LAK on r²SCAN geometries predicts that a Ga atom (bonded to 4 O; 3.58 Å from the defect) at interstitial H (charge +1; as a hydroxyl; nearest metals In at 2.5 Å, In at 2.6 Å, In at 2.7 Å, Zn at 2.9 Å and Ga at 3.2 Å) in underdense amorphous InGaZnO4 of density 4.75 g/cm³ (remark: such values missed their lab check; a learned potential made the glass) has a ⁷¹Ga NMR quadrupolar coupling parameter C_Q of -9.3 MHz.

LAK on r²SCAN geometries predicts that a Ga atom (bonded to 4 O; 3.97 Å from the defect) at an O vacancy holding two H (charge +2; as one H on metal and a hydroxyl; the missing O was bonded to 3 Ga; nearest metals Ga at 1.8 Å, Ga at 1.9 Å, Ga at 2.2 Å, Ga at 3.4 Å and Ga at 3.7 Å) in amorphous GaZnO_x (Ga/Zn = 5/1) (remark: such values missed their lab check; a learned potential made the glass) has a ⁷¹Ga NMR quadrupolar coupling parameter C_Q of -15.3 MHz.